{"compound": "amorphous Ga-Zn mixed oxide with a molar Ga-to-Zn ratio of 1:2", "system": "Ga atom (with a share of the trapped electrons; neighbours O at 1.86, 1.88 and 2.12 Å; nearest metal Zn at 2.49 Å; 1.48 Å from the defect) at an O vacancy (charge 0; the missing O was bonded to 1 Ga and 2 Zn; nearest metals Zn at 1.4 Å, Ga at 1.5 Å, Zn at 2.2 Å, Ga at 3.2 Å and Ga at 3.5 Å)", "method": "r2SCAN meta-GGA", "remark": "not checked against measurements; a learned potential made the glass; with the core hole its sign may differ", "initial-state Ga 1s binding-energy shift (relative to its element's mean in the defect-free film) [eV]": 0.04, "initial-state Ga 1s binding-energy shift (relative to the same atom without the defect) [eV]": 0.29}
{"compound": "amorphous InGaZnO_x (In/Ga/Zn molar ratio 1/3/2)", "system": "Ga atom (bonded to 4 O; 2.66 Å from the defect) at an O vacancy holding one H (charge +1; as H on metal; the missing O was bonded to 1 In, 1 Ga and 1 Zn; nearest metals Zn at 1.8 Å, In at 2.2 Å, Ga at 2.7 Å, Zn at 3.3 Å and Zn at 3.7 Å)", "method": "r2SCAN meta-GGA", "remark": "not checked against measurements; a learned potential made the glass; without the cell's charged background, about 0.2 eV higher per unit of positive charge; with the core hole its sign may differ", "initial-state Ga 1s binding-energy shift (relative to its element's mean in the defect-free film) [eV]": 0.80, "initial-state Ga 1s binding-energy shift (relative to the same atom without the defect) [eV]": 0.40}
{"compound": "amorphous phase of InGaZnO₄ (3 K/ps quench)", "system": "Ga atom (bonded to 4 O; 3.80 Å from the defect) at interstitial H (charge +1; as a hydroxyl; nearest metals Ga at 2.3 Å, Ga at 2.6 Å, In at 2.8 Å, In at 3.1 Å and In at 3.1 Å)", "method": "r2SCAN meta-GGA", "remark": "not checked against measurements; a learned potential made the glass; without the cell's charged background, about 0.2 eV higher per unit of positive charge; with the core hole its sign may differ", "initial-state Ga 1s binding-energy shift (relative to its element's mean in the defect-free film) [eV]": -0.17, "initial-state Ga 1s binding-energy shift (relative to the same atom without the defect) [eV]": -0.01}
{"compound": "amorphous In-Ga mixed oxide with a molar In-to-Ga ratio of 1:5", "system": "Ga atom (bonded to 4 O; 3.73 Å from the defect) at an O vacancy holding one H (charge +1; as H on metal; the missing O was bonded to 3 Ga; nearest metals Ga at 1.8 Å, Ga at 1.8 Å, Ga at 2.2 Å, Ga at 3.5 Å and Ga at 3.9 Å)", "method": "r2SCAN meta-GGA", "remark": "not checked against measurements; a learned potential made the glass; without the cell's charged background, about 0.2 eV higher per unit of positive charge; with the core hole its sign may differ", "initial-state Ga 1s binding-energy shift (relative to its element's mean in the defect-free film) [eV]": -0.19, "initial-state Ga 1s binding-energy shift (relative to the same atom without the defect) [eV]": 0.13}
{"compound": "amorphous Ga2O3", "system": "Ga atom (bonded to 5 O; 3.57 Å from the defect) at an O vacancy (charge 0; the missing O was bonded to 3 Ga; nearest metals Ga at 1.5 Å, Ga at 1.7 Å, Ga at 2.2 Å, Ga at 3.3 Å and Ga at 3.5 Å)", "method": "r2SCAN meta-GGA", "remark": "not checked against measurements; a learned potential made the glass; with the core hole its sign may differ", "initial-state Ga 1s binding-energy shift (relative to its element's mean in the defect-free film) [eV]": -0.02, "initial-state Ga 1s binding-energy shift (relative to the same atom without the defect) [eV]": -0.05}
{"compound": "amorphous In-Ga-Zn oxide (In:Ga:Zn = 1:1:2)", "system": "Ga atom (bonded to 4 O; 3.76 Å from the defect) at an O vacancy (charge 0; the missing O was bonded to 1 In, 1 Ga and 2 Zn; nearest metals Zn at 1.8 Å, Ga at 2.1 Å, In at 2.5 Å, Zn at 2.6 Å and Zn at 2.9 Å)", "method": "r2SCAN meta-GGA", "remark": "not checked against measurements; a learned potential made the glass; with the core hole its sign may differ", "initial-state Ga 1s binding-energy shift (relative to its element's mean in the defect-free film) [eV]": -0.01, "initial-state Ga 1s binding-energy shift (relative to the same atom without the defect) [eV]": 0.07}
{"compound": "amorphous InGaZnO_x (In/Ga/Zn molar ratio 1/2/1)", "system": "Ga atom (bonded to 4 O; 3.68 Å from the defect) at an O vacancy holding one H (charge +1; as H on metal; the missing O was bonded to 3 In and 1 Ga; nearest metals In at 1.9 Å, In at 2.5 Å, In at 2.6 Å, Ga at 2.7 Å and Zn at 3.0 Å)", "method": "r2SCAN meta-GGA", "remark": "not checked against measurements; a learned potential made the glass; includes a lasting rearrangement of the glass; without the cell's charged background, about 0.2 eV higher per unit of positive charge; with the core hole its sign may differ", "initial-state Ga 1s binding-energy shift (relative to its element's mean in the defect-free film) [eV]": 0.02, "initial-state Ga 1s binding-energy shift (relative to the same atom without the defect) [eV]": 0.04}
{"compound": "amorphous In-Ga mixed oxide with a molar In-to-Ga ratio of 2:1", "system": "Ga atom (neighbours O at 1.82, 1.83, 1.86 and 1.90 Å; nearest metal Ga at 3.12 Å), pristine structure from quench run 1", "method": "r2SCAN meta-GGA", "remark": "not checked against measurements; a learned potential made the glass", "initial-state Ga 1s binding-energy shift (relative to its element's mean in the defect-free film) [eV]": 0.24}
{"compound": "amorphous In-Ga-Zn oxide (In:Ga:Zn = 2:3:1)", "system": "Ga atom (bonded to 4 O; 3.99 Å from the defect) at an O vacancy (charge +2; the missing O was bonded to 2 In, 1 Ga and 1 Zn; nearest metals Ga at 1.7 Å, Zn at 2.1 Å, In at 2.4 Å, In at 2.5 Å and In at 3.5 Å)", "method": "r2SCAN meta-GGA", "remark": "not checked against measurements; a learned potential made the glass; includes a lasting rearrangement of the glass; without the cell's charged background, about 0.2 eV higher per unit of positive charge; with the core hole its sign may differ", "initial-state Ga 1s binding-energy shift (relative to its element's mean in the defect-free film) [eV]": 0.28, "initial-state Ga 1s binding-energy shift (relative to the same atom without the defect) [eV]": 0.17}
{"compound": "amorphous InGaZnO_x (In/Ga/Zn molar ratio 2/2/1)", "system": "Ga atom (bonded to 4 O; 3.51 Å from the defect) at interstitial H (charge +1; as a hydroxyl; nearest metals Ga at 2.3 Å, Zn at 2.6 Å, Ga at 2.9 Å, In at 3.1 Å and Ga at 3.2 Å)", "method": "r2SCAN meta-GGA", "remark": "not checked against measurements; a learned potential made the glass; includes a lasting rearrangement of the glass; without the cell's charged background, about 0.2 eV higher per unit of positive charge; with the core hole its sign may differ", "initial-state Ga 1s binding-energy shift (relative to its element's mean in the defect-free film) [eV]": -0.13, "initial-state Ga 1s binding-energy shift (relative to the same atom without the defect) [eV]": 0.05}
{"compound": "amorphous In-Ga mixed oxide with a molar In-to-Ga ratio of 1:2", "system": "Ga atom (bonded to 4 O; 2.23 Å from the defect) at an O vacancy (charge +2; the missing O was bonded to 1 In and 2 Ga; nearest metals Ga at 2.1 Å, In at 2.1 Å, Ga at 2.2 Å, Ga at 2.6 Å and Ga at 3.4 Å)", "method": "r2SCAN meta-GGA", "remark": "not checked against measurements; a learned potential made the glass; includes a lasting rearrangement of the glass; without the cell's charged background, about 0.2 eV higher per unit of positive charge; with the core hole its sign may differ", "initial-state Ga 1s binding-energy shift (relative to its element's mean in the defect-free film) [eV]": 0.28, "initial-state Ga 1s binding-energy shift (relative to the same atom without the defect) [eV]": 0.04}
{"compound": "amorphous Ga-Zn oxide (Ga:Zn = 5:1)", "system": "Ga atom (bonded to 5 O; 3.40 Å from the defect) at an O vacancy holding one H (charge +1; as H on metal; the missing O was bonded to 2 Ga and 1 Zn; nearest metals Ga at 1.9 Å, Ga at 2.0 Å, Ga at 3.2 Å, Ga at 3.3 Å and Zn at 3.5 Å)", "method": "r2SCAN meta-GGA", "remark": "not checked against measurements; a learned potential made the glass; without the cell's charged background, about 0.2 eV higher per unit of positive charge; with the core hole its sign may differ", "initial-state Ga 1s binding-energy shift (relative to its element's mean in the defect-free film) [eV]": 0.04, "initial-state Ga 1s binding-energy shift (relative to the same atom without the defect) [eV]": 0.04}
{"compound": "amorphous In-Ga-Zn oxide (In:Ga:Zn = 3:1:1)", "system": "Ga atom (neighbours O at 1.80, 1.84, 1.88 and 1.88 Å; nearest metal Zn at 2.83 Å; 2.07 Å from the defect) at an O vacancy (charge +2; the missing O was bonded to 3 In and 1 Ga; nearest metals Ga at 2.1 Å, In at 2.5 Å, In at 2.5 Å, In at 2.7 Å and In at 3.3 Å)", "method": "r2SCAN meta-GGA", "remark": "not checked against measurements; a learned potential made the glass; without the cell's charged background, about 0.2 eV higher per unit of positive charge; with the core hole its sign may differ", "initial-state Ga 1s binding-energy shift (relative to its element's mean in the defect-free film) [eV]": 0.38, "initial-state Ga 1s binding-energy shift (relative to the same atom without the defect) [eV]": 0.31}
{"compound": "amorphous InGaZnO_x (In/Ga/Zn molar ratio 5/1/6)", "system": "Ga atom (neighbours O at 1.85, 1.86 and 1.87 Å; H at 1.63 Å; nearest metal In at 3.02 Å; 1.63 Å from the defect) at an O vacancy holding one H (charge +1; as H on metal; the missing O was bonded to 1 In, 1 Ga and 1 Zn; nearest metals Zn at 1.8 Å, Ga at 2.0 Å, In at 2.7 Å, Zn at 3.3 Å and Zn at 3.4 Å)", "method": "r2SCAN meta-GGA", "remark": "not checked against measurements; a learned potential made the glass; without the cell's charged background, about 0.2 eV higher per unit of positive charge; with the core hole its sign may differ", "initial-state Ga 1s binding-energy shift (relative to its element's mean in the defect-free film) [eV]": 0.32, "initial-state Ga 1s binding-energy shift (relative to the same atom without the defect) [eV]": 0.44}
{"compound": "amorphous InGaZnO_x (In/Ga/Zn molar ratio 2/1/1)", "system": "Ga atom (with a share of the trapped electrons; neighbours O at 1.89, 1.90 and 1.96 Å; nearest metal In at 2.87 Å; 1.43 Å from the defect) at an O vacancy (charge 0; the missing O was bonded to 1 In, 1 Ga and 1 Zn; nearest metals Ga at 1.4 Å, In at 1.8 Å, Zn at 2.0 Å, In at 3.6 Å and In at 3.8 Å)", "method": "r2SCAN meta-GGA", "remark": "not checked against measurements; a learned potential made the glass; with the core hole its sign may differ", "initial-state Ga 1s binding-energy shift (relative to its element's mean in the defect-free film) [eV]": 0.07, "initial-state Ga 1s binding-energy shift (relative to the same atom without the defect) [eV]": 0.37}
{"compound": "amorphous In-Ga mixed oxide with a molar In-to-Ga ratio of 1:1", "system": "Ga atom (bonded to 4 O and 1 H; to 4 O without the defect; 2.05 Å from the defect) at interstitial H (charge -1; as H on metal; nearest metals In at 1.8 Å, Ga at 2.1 Å, In at 2.3 Å, Ga at 3.3 Å and In at 3.4 Å)", "method": "r2SCAN meta-GGA", "remark": "not checked against measurements; a learned potential made the glass; usually not the lowest form at this charge; without the cell's charged background, about 0.2 eV higher per unit of positive charge; with the core hole its sign may differ", "initial-state Ga 1s binding-energy shift (relative to its element's mean in the defect-free film) [eV]": 0.10, "initial-state Ga 1s binding-energy shift (relative to the same atom without the defect) [eV]": -0.20}
{"compound": "amorphous InGaZnO_x (In/Ga/Zn molar ratio 3/1/2)", "system": "Ga atom (bonded to 4 O; 3.88 Å from the defect) at an O vacancy (charge 0; the missing O was bonded to 3 In; nearest metals In at 1.8 Å, In at 1.8 Å, In at 2.1 Å, Ga at 3.6 Å and Zn at 3.7 Å)", "method": "r2SCAN meta-GGA", "remark": "not checked against measurements; a learned potential made the glass; with the core hole its sign may differ", "initial-state Ga 1s binding-energy shift (relative to its element's mean in the defect-free film) [eV]": -0.07, "initial-state Ga 1s binding-energy shift (relative to the same atom without the defect) [eV]": -0.01}
{"compound": "amorphous In-Ga-Zn oxide (In:Ga:Zn = 2:1:2)", "system": "Ga atom (bonded to 5 O and 1 H; to 5 O without the defect; 1.78 Å from the defect) at interstitial H (charge -1; as H on metal; nearest metals Zn at 1.6 Å, Ga at 1.8 Å, In at 3.0 Å, Zn at 3.5 Å and In at 3.5 Å)", "method": "r2SCAN meta-GGA", "remark": "not checked against measurements; a learned potential made the glass; usually not the lowest form at this charge; includes a lasting rearrangement of the glass; without the cell's charged background, about 0.2 eV higher per unit of positive charge; with the core hole its sign may differ", "initial-state Ga 1s binding-energy shift (relative to its element's mean in the defect-free film) [eV]": 0.21, "initial-state Ga 1s binding-energy shift (relative to the same atom without the defect) [eV]": 0.35}
{"compound": "amorphous InGaZnO_x (In/Ga/Zn molar ratio 1/4/1)", "system": "Ga atom (bonded to 4 O; 3.73 Å from the defect) at interstitial H (charge -1; as a hydroxyl; nearest metals Ga at 2.4 Å, Zn at 2.5 Å, Zn at 2.5 Å, Ga at 2.8 Å and In at 3.0 Å)", "method": "r2SCAN meta-GGA", "remark": "not checked against measurements; a learned potential made the glass; it may ionize in a larger cell; metals trap two of the electrons, and in HSE06 such forms are almost never as stable as charge +1; without the cell's charged background, about 0.2 eV higher per unit of positive charge; with the core hole its sign may differ", "initial-state Ga 1s binding-energy shift (relative to its element's mean in the defect-free film) [eV]": -0.04, "initial-state Ga 1s binding-energy shift (relative to the same atom without the defect) [eV]": -0.05}
{"compound": "amorphous Ga-Zn mixed oxide with a molar Ga-to-Zn ratio of 1:1", "system": "Ga atom (bonded to 3 O and 1 H; to 4 O without the defect; 1.73 Å from the defect) at an O vacancy holding one H (charge +1; as H on metal; the missing O was bonded to 3 Ga; nearest metals Ga at 1.7 Å, Ga at 2.0 Å, Ga at 2.7 Å, Zn at 3.2 Å and Zn at 3.2 Å)", "method": "r2SCAN meta-GGA", "remark": "not checked against measurements; a learned potential made the glass; without the cell's charged background, about 0.2 eV higher per unit of positive charge; with the core hole its sign may differ", "initial-state Ga 1s binding-energy shift (relative to its element's mean in the defect-free film) [eV]": 0.52, "initial-state Ga 1s binding-energy shift (relative to the same atom without the defect) [eV]": 0.48}
{"compound": "amorphous Ga-Zn mixed oxide with a molar Ga-to-Zn ratio of 2:1", "system": "Ga atom (bonded to 4 O; 3.55 Å from the defect) (the lower in shift of 2 such) at an O vacancy holding two H (charge +2; as one H on metal and a hydroxyl; the missing O was bonded to 3 Ga; nearest metals Ga at 1.6 Å, Ga at 2.0 Å, Ga at 2.3 Å, Zn at 3.1 Å and Ga at 3.2 Å)", "method": "r2SCAN meta-GGA", "remark": "not checked against measurements; a learned potential made the glass; without the cell's charged background, about 0.2 eV higher per unit of positive charge; with the core hole its sign may differ", "initial-state Ga 1s binding-energy shift (relative to its element's mean in the defect-free film) [eV]": 0.17, "initial-state Ga 1s binding-energy shift (relative to the same atom without the defect) [eV]": 0.35}
{"compound": "amorphous In-Ga oxide (In:Ga = 3:1)", "system": "Ga atom (neighbours O at 1.85, 1.85 and 1.89 Å; H at 1.65 Å; nearest metal In at 3.33 Å; 1.65 Å from the defect) at an O vacancy holding one H (charge -1; as H on metal; the missing O was bonded to 2 In and 1 Ga; nearest metals In at 2.0 Å, In at 2.0 Å, In at 3.4 Å, In at 3.4 Å and In at 3.5 Å)", "method": "r2SCAN meta-GGA", "remark": "not checked against measurements; a learned potential made the glass; metals trap two of the electrons, and in HSE06 such forms are almost never as stable as charge +1; without the cell's charged background, about 0.2 eV higher per unit of positive charge; with the core hole its sign may differ", "initial-state Ga 1s binding-energy shift (relative to its element's mean in the defect-free film) [eV]": 0.18, "initial-state Ga 1s binding-energy shift (relative to the same atom without the defect) [eV]": 0.12}
{"compound": "amorphous In-Ga-Zn oxide (In:Ga:Zn = 4:2:3)", "system": "Ga atom (bonded to 5 O; 3.57 Å from the defect) at an O vacancy (charge +2; the missing O was bonded to 2 In and 1 Ga; nearest metals In at 2.3 Å, In at 2.3 Å, Ga at 2.4 Å, Zn at 2.6 Å and Zn at 3.4 Å)", "method": "r2SCAN meta-GGA", "remark": "not checked against measurements; a learned potential made the glass; without the cell's charged background, about 0.2 eV higher per unit of positive charge; with the core hole its sign may differ", "initial-state Ga 1s binding-energy shift (relative to its element's mean in the defect-free film) [eV]": 0.14, "initial-state Ga 1s binding-energy shift (relative to the same atom without the defect) [eV]": -0.17}
{"compound": "amorphous InGaZnO_x (In/Ga/Zn molar ratio 3/2/1)", "system": "Ga atom (bonded to 4 O; 3.18 Å from the defect) at interstitial H (charge -1; as a hydroxyl; nearest metals In at 2.6 Å, In at 2.7 Å, In at 2.9 Å, In at 2.9 Å and Ga at 3.2 Å)", "method": "r2SCAN meta-GGA", "remark": "not checked against measurements; a learned potential made the glass; it may ionize in a larger cell; metals trap two of the electrons, and in HSE06 such forms are almost never as stable as charge +1; without the cell's charged background, about 0.2 eV higher per unit of positive charge; with the core hole its sign may differ", "initial-state Ga 1s binding-energy shift (relative to its element's mean in the defect-free film) [eV]": 0.24, "initial-state Ga 1s binding-energy shift (relative to the same atom without the defect) [eV]": -0.10}